Simulation summary

| Crystal | System | Method | Sphere-integrated magnetic moment on the B after 4.53 fs [μ_B] | Sphere-integrated magnetic moment on the B after 8.9 fs [μ_B] | Sphere-integrated magnetic moment on the B after 15.17 fs [μ_B] | Sphere-integrated magnetic moment on the B after 21.81 fs [μ_B] | Sphere-integrated magnetic moment on the B after 32.14 fs [μ_B] | Sphere-integrated magnetic moment on the B after 49.56 fs [μ_B] |
|---|---|---|---|---|---|---|---|---|
| free monolayer of h-BN | recoil ejection of B from the surface, kick 50° from the outward normal at a random open azimuth to the B atom, which has 3 B-N bonds to the surface and is outermost, 4.06 nm² cell at 0 K, one trajectory after a recoil of 20.46 eV | r2SCAN molecular dynamics | 0.00 | 0.38 | 0.02 | 0.02 | 0.03 | 0.33 |